When DyPd7Au4 [P4/mmm] is calculated with r2SCAN, the modulus of elasticity in shear is 36 GPa and the Young's modulus is 101 GPa.
When a neutral Ni vacancy in MnNi2 [I41/amd] (Ni-rich) is calculated with r2SCAN, the E_form is 1.88 eV.
When ScV2O6 [Pc] is calculated with r²SCAN+U, the maximum local moment m_max is 0.69 μ_B, the saturation magnetization is 0.12 T and the energy of the lowest non-ferromagnetic order relative to the ferromagnetic state is 1 meV per magnetic atom.
We ran r2SCAN on Fe10AlB3 [Fm-3m] and found that its net spin moment is 1.67 μ_B/atom.
We ran HSE06 on the magnesium nickel oxide MgNiO2 [No. 123] and found that its volume is 9.1 Å³ per atom.
We ran HSE06 on LiCu2PS4 [No. 31] and found that its computed band-gap energy is 2.77 eV.
We ran r²SCAN+rVV10 on the (510) surface of Zr3Si [P42/n] and found that its work function φ is 3.61 eV.
When zb-CrAs is calculated with r2SCAN, the net spin moment is 1.50 μ_B/atom. When CrAs (zincblende, F-43m) is measured, the saturation moment per atom is 1.5 μB (film, 300 K, epitaxial on GaAs(001), field in plane, SQUID magnetometry).
When YHfN2 [I41/amd] is calculated with r2SCAN, the bulk modulus is 223 GPa.
We ran r²SCAN+rVV10 on a (001) slab of dysprosium cobalt boride DyCoB [No. 129] (non-spin-polarized) and found that its work function φ is 3.43 eV.
We ran r2SCAN on the V_N^0 defect in zirconium molybdenum nitride ZrMoN2 [No. 194] (in the nitrogen-rich limit) and found that its E_form is 1.14 eV.
When Mn3Si2Se6 [No. 163] is calculated with HSE06, the computed band-gap energy is 2.11 eV.